[r²SCAN with semicore states] a-In–Ga–Zn–O with cation ratio In:Ga:Zn = 1:3:6, O atom (bonded to 1 Ga and 3 Zn at 1.91 to 2.07 Å), defect-free, quenched sample 5 (remark: such values missed their lab check; a learned potential made the glass): ¹⁷O quadrupole coupling C_Q (eQV_zz/h) = -1.94 MHz
[DFT-r2SCAN] amorphous Ga-Zn oxide (Ga:Zn = 1:5), O atom (bonded to 1 Ga and 2 Zn; 2.72 Å from the defect) at an O vacancy holding one H (charge -1; as H on metal; the missing O was bonded to 2 Ga and 1 Zn; nearest metals Ga at 1.4 Å, Ga at 1.6 Å, Zn at 1.7 Å, Zn at 3.2 Å and Zn at 3.3 Å) (remark: such values missed their lab check; a learned potential made the glass; it may ionize in a larger cell; metals trap two of the electrons, and in HSE06 such forms are almost never as stable as charge +1; the sign means little, as η is near 1): ¹⁷O quadrupole coupling C_Q (eQV_zz/h) = 4.38 MHz, EFG asymmetry parameter η = 0.92